Simulation summary

formula, symmetry, method, remark, energy of mixing from Ga3NAs2 and Ga3NSb2 in the Imm2 structure [meV/atom]
triclinic Ga6N2Sb3As, "P1, triclinic", HSE, doubtful: it includes the strain energy of another functional's geometry, 16.64